Calculated properties

crystal  symmetry  functional  result
Ni3Sb  Pm-3m  HISS  theoretical band-gap energy 0.00 eV
In2B4As3Sb3  P3m1  PBEsol  C33 196.1 GPa; C44 28.64 GPa; Poisson's ratio (Hill) 0.280; empirically predicted hardness HV 6.286 GPa; polycrystalline P-wave velocity 4.797 km s⁻¹; polycrystalline shear wave velocity 2.650 km s⁻¹